Simulation summary

[GAM] InGa4Sb2P3 (Cm, monoclinic) (remark: doubtful: the gap is so narrow that the bands may be inverted): direction-averaged hole mass mh (harmonic mean) = 0.076 m_0